Computed values

DFT-PBEsol run on YCu₄Al₈ in Immm, no. 71, neutral V_Cu, 26-atom cell finished: mean radial displacement of the defect's first coordination shell (positive outward) = -0.036 Å, maximum displacement of a host atom from its unrelaxed position = 0.078 Å
PBE+D3(BJ) run on ordered W₀.₇₅Mo₀.₂₅Se₂ in P6̄m2, no. 187, neutral V_Se (site 4 of 4), 36-atom cell finished: mean radial displacement of the defect's first coordination shell (positive outward) = -0.018 Å, maximum displacement of a host atom from its unrelaxed position = 0.048 Å
DFT-PBE run on SiO₂ in P6₃22, no. 182, neutral V_O (site 2 of 2), 36-atom cell finished: mean radial displacement of the defect's first coordination shell (positive outward) = -0.359 Å, maximum displacement of a host atom from its unrelaxed position = 0.359 Å
DFT-r2SCAN run on SiSn in Imm2, neutral Si vacancy (site 3 of 3), 30-atom cell finished: mean radial displacement of the defect's first coordination shell (positive outward) = -0.459 Å, maximum displacement of a host atom from its unrelaxed position = 1.980 Å
DFT-r2SCAN run on HfAl in P4/mmm, neutral Al vacancy, 32-atom cell finished: mean radial displacement of the defect's first coordination shell (positive outward) = 0.005 Å, maximum displacement of a host atom from its unrelaxed position = 0.064 Å
DFT-PBEsol run on Ge3Si5 in Cm, neutral Ge vacancy (site 2 of 3), 32-atom cell finished: mean radial displacement of the defect's first coordination shell (positive outward) = -0.324 Å, maximum displacement of a host atom from its unrelaxed position = 0.401 Å
DFT-PBEsol run on Sn₃N₄ in P31c, no. 159, neutral V_Sn (site 2 of 2), 28-atom cell finished: mean radial displacement of the defect's first coordination shell (positive outward) = 0.189 Å, maximum displacement of a host atom from its unrelaxed position = 0.603 Å
DFT-PBE run on NaBiF₂Br₂ in P4mm, no. 99, neutral V_Na, under +2% of biaxial strain in the (001) plane, 24-atom cell finished: mean radial displacement of the defect's first coordination shell (positive outward) = 0.115 Å, maximum displacement of a host atom from its unrelaxed position = 0.117 Å
DFT-PBEsol run on Ag₂Cu₂Al in I4mm, no. 107, neutral V_Cu (8-fold site), 25-atom cell finished: mean radial displacement of the defect's first coordination shell (positive outward) = -0.182 Å, maximum displacement of a host atom from its unrelaxed position = 0.256 Å
DFT-PBEsol run on Ti₂ReB₂ in P4/mbm, no. 127, neutral V_Re, 30-atom cell finished: mean radial displacement of the defect's first coordination shell (positive outward) = -0.004 Å, maximum displacement of a host atom from its unrelaxed position = 0.102 Å
DFT-PBEsol run on Ti2C in Fd-3m, neutral C vacancy, 24-atom cell finished: mean radial displacement of the defect's first coordination shell (positive outward) = 0.017 Å, maximum displacement of a host atom from its unrelaxed position = 0.046 Å
DFT-PBE run on ordered Hg₀.₂Zn₀.₈Te in Cm, no. 8, neutral Hg_Zn (site 1 of 4), 30-atom cell finished: mean radial displacement of the defect's first coordination shell (positive outward) = 0.148 Å, maximum displacement of a host atom from its unrelaxed position = 0.159 Å